formula	symmetry	method	result
NiRu2	Cmcm	r²SCAN	electrons per atom (filled shells, Ni 3d) 8.8; band centre from the Fermi level (filled shells, Ni 3d) -2.28 eV; electrons per atom (filled shells, Ru 4d) 7.2; band centre from the Fermi level (filled shells, Ru 4d) -3.43 eV
CaIrAs	Cmcm	r²SCAN	electrons per atom (filled shells, Ir 5d) 8.2; band centre from the Fermi level (filled shells, Ir 5d) -2.91 eV; electrons per atom (filled shells, As 4s) 1.7; band centre from the Fermi level (filled shells, As 4s) -12.13 eV; electrons per atom (filled shells, As 4p) 4.0; band centre from the Fermi level (filled shells, As 4p) -4.27 eV
C3H8CaNO7P	P21	r2SCAN+rVV10	electrons per atom (filled shells, N 2p) 3.9; band centre from the valence band top (filled shells, N 2p) -7.00 eV; electrons per atom (filled shells, H 1s) 0.5; band centre from the valence band top (filled shells, H 1s) -5.93 eV
La5Co2Pt	I4/mcm	r²SCAN	electrons per atom (filled shells, La 5d) 2.3; band centre from the Fermi level (filled shells, La 5d) -1.78 eV; electrons per atom (filled shells, La 4f) 0.2; band centre from the Fermi level (filled shells, La 4f) -1.32 eV; electrons per atom (filled shells, Co 3d) 7.9; band centre from the Fermi level (filled shells, Co 3d) -1.54 eV
KCd2IO6	R3	r²SCAN	electrons per atom (filled shells, O 2p) 5.1; band centre from the valence band top (filled shells, O 2p) -2.18 eV
C2H8CdN4O8Re2S2	P-1	r2SCAN+rVV10	electrons per atom (filled shells, O 2p) 4.7; band centre from the valence band top (filled shells, O 2p) -3.19 eV; electrons per atom (filled shells, N 2p) 4.0; band centre from the valence band top (filled shells, N 2p) -5.59 eV; electrons per atom (filled shells, H 1s) 0.5; band centre from the valence band top (filled shells, H 1s) -7.84 eV
Mn2FeGa	Fm-3m	r²SCAN	electrons per atom (filled shells, Ga 4p) 3.0; band centre from the Fermi level (filled shells, Ga 4p) -3.44 eV
C12H6F2N2O2	P-1	r2SCAN+rVV10	electrons per atom (filled shells, C 2p) 2.5; band centre from the valence band top (filled shells, C 2p) -5.49 eV; electrons per atom (filled shells, H 1s) 0.6; band centre from the valence band top (filled shells, H 1s) -6.87 eV; electrons per atom (filled shells, O 2p) 3.9; band centre from the valence band top (filled shells, O 2p) -5.81 eV